Q: What does harmonic transition-state theory on rev-vdW-DF2 give for the dissociation of WOF* into WF* and O* on the Si-terminated (112) surface of tetragonal WSi2 precovered with 9.6 O atoms/nm² (in-plane cell area 1.24 nm²) (remark: this method missed its lab check on clean surfaces' barriers; the surface itself rearranges; the layer rearranges into a lower form than its reference; an adsorbed state may be short-lived; the layer has a lower arrangement that the search missed; the barrier may be too high, as the path starts above the reactants' lowest state; the saddle has no imaginary mode on a rigid slab; the layer rearranges into a higher form than its reference, and a lower one may exist; the search may have missed a lower arrangement of the layer; may include a further rebuilding of the surface; the barrier may be too low, as DFT didn't follow the whole path)?
A: The log10 of the reverse reaction rate per site in s⁻¹ at unit coverages and 300 °C is -4.9.